DFT results

pristine TiN(100), reaction [C4H7O]* + HfCl4 → Cl* + [C4H7O]HfCl3* at a full inhibitor layer of butanal (bound by butanal → C4H7O* + ½ H2; 5.6 per nm²), less one molecule per cell,, 1.78 nm² supercell, gas pressure 10 Pa
functional: transition-state theory on optB88-vdW//r2SCAN+rVV10
remark: not checked against measurements; from a constrained structure, not a true saddle; in the adsorbed product the ligand only bridges to the surface; the rate leaves out the wait in a deeper state, so may be far too fast; the top may be a constrained point on the way into the layer; the top of the way in, as none of the reaction's own was located; with estimated vibrations
log10 of the reverse rate constant in s⁻¹ (250 °C): -2.7